Computed values

| Formula | Symmetry | System | Functional | Electronic density of states near the Fermi level (within about 0.4 eV) [states/eV per atom] |
|---|---|---|---|---|
| InSn | P4/mmm, no. 123 | superlattice with 1/1 periodicity | DFT (PBEsol) | 0.516 |